Computed values

Calculations on MoOF4 adsorbed on methylated amorphous SiO2 with 2.8 Si-CH3/nm² and 1.4 OH/nm² (model of SiOCH) (1.45 nm² cell) with transition-state theory on HSE06-D3(BJ)//r²SCAN+rVV10 (remark: not checked against measurements; one patch of a glass that a learned potential made; the slab may have a lower form) yield an Arrhenius activation energy for molecular desorption (250 °C) of 0.76 eV, a log10 of the rate coefficient for molecular desorption in s⁻¹ at 150 °C of 8.0, a log10 of the rate coefficient for molecular desorption in s⁻¹ at 250 °C of 9.8, a log10 of the rate coefficient for molecular desorption in s⁻¹ at 350 °C of 10.9 and a log10 of the rate coefficient for molecular desorption in s⁻¹ at 450 °C of 11.7.
With transition-state theory on rev-vdW-DF2//r²SCAN+rVV10, we obtain for Mo(CO)6 adsorbed on a full inhibitor layer of ethanethiol (bound by EtSH + OH* → C2H5S* + H2O; 4.5 per nm²), less one molecule per cell, on amorphous Al2O3 with 7.2 OH per nm² (1.11 nm² cell) (remark: not checked against measurements; one patch of a glass that a learned potential made; the slab has a lower form; with estimated vibrations) an Arrhenius activation energy for molecular desorption (250 °C) of 0.45 eV, a log10 of the rate coefficient for molecular desorption in s⁻¹ at 150 °C of 11.0, a log10 of the rate coefficient for molecular desorption in s⁻¹ at 250 °C of 12.1 and a log10 of the rate coefficient for molecular desorption in s⁻¹ at 350 °C of 12.8.
Calculations on trimethylamine adsorbed on a-Si3N4 with 4.3 NH2/nm² and 4.3 NH/nm² (1.16 nm² cell) with transition-state theory on rev-vdW-DF2//r²SCAN+rVV10 (remark: not checked against measurements; one patch of a glass that a learned potential made; the slab has a lower form) yield an Arrhenius activation energy for molecular desorption (250 °C) of 0.40 eV, a log10 of the rate coefficient for molecular desorption in s⁻¹ at 150 °C of 10.9, a log10 of the rate coefficient for molecular desorption in s⁻¹ at 250 °C of 11.9, a log10 of the rate coefficient for molecular desorption in s⁻¹ at 350 °C of 12.5 and a log10 of the rate coefficient for molecular desorption in s⁻¹ at 450 °C of 12.9.
Calculations on (cyclopentadienyl)tris(dimethylamido)hafnium adsorbed on a full inhibitor layer of bis(dimethylamino)dimethylsilane (bound by SiMe2(NMe2)2 → SiC4H12N* + C2H6N*; 1.3 per nm²), less one molecule per cell, on bare (110) face of tungsten (1.48 nm² cell) with transition-state theory on rev-vdW-DF2//r²SCAN+rVV10 (remark: not checked against measurements; with estimated vibrations) yield an Arrhenius activation energy for molecular desorption (250 °C) of 1.88 eV, a log10 of the rate coefficient for molecular desorption in s⁻¹ at 150 °C of 1.6, a log10 of the rate coefficient for molecular desorption in s⁻¹ at 250 °C of 5.9 and a log10 of the rate coefficient for molecular desorption in s⁻¹ at 350 °C of 8.8.
With transition-state theory on rev-vdW-DF2//r²SCAN+rVV10, we obtain for (cyclopentadienyl)tris(dimethylamido)hafnium adsorbed on a full inhibitor layer of diethyl sulfide (bound by Et2S → C2H5S* + C2H5*; 2.5 per nm²) on bare Ru(0001) (1.57 nm² cell) (remark: not checked against measurements; with estimated vibrations) an Arrhenius activation energy for molecular desorption (250 °C) of 0.66 eV, a log10 of the rate coefficient for molecular desorption in s⁻¹ at 150 °C of 11.2 and a log10 of the rate coefficient for molecular desorption in s⁻¹ at 250 °C of 12.7.
Calculations on Mo(CO)6 adsorbed on amorphous HfO2 with 6.7 OH per nm² (1.19 nm² cell) with transition-state theory on optB88-vdW//r²SCAN+rVV10 (remark: not checked against measurements; one patch of a glass that a learned potential made) yield an Arrhenius activation energy for molecular desorption (250 °C) of 0.72 eV, a log10 of the rate coefficient for molecular desorption in s⁻¹ at 150 °C of 8.3, a log10 of the rate coefficient for molecular desorption in s⁻¹ at 250 °C of 9.9, a log10 of the rate coefficient for molecular desorption in s⁻¹ at 350 °C of 11.0 and a log10 of the rate coefficient for molecular desorption in s⁻¹ at 450 °C of 11.8.
With transition-state theory on rev-vdW-DF2//r²SCAN+rVV10, we obtain for MoCl5 adsorbed on a full inhibitor layer of isopropanol (bound by iPrOH → C3H7O* + ½ H2; 3.9 per nm²) on bare Mo(110) (1.54 nm² cell) (remark: not checked against measurements; the inhibitors move aside, over an unknown barrier; with estimated vibrations) an Arrhenius activation energy for molecular desorption (400 °C) of 4.23 eV, a log10 of the rate coefficient for molecular desorption in s⁻¹ at 250 °C of -22.8, a log10 of the rate coefficient for molecular desorption in s⁻¹ at 400 °C of -13.6 and a log10 of the rate coefficient for molecular desorption in s⁻¹ at 550 °C of -7.9.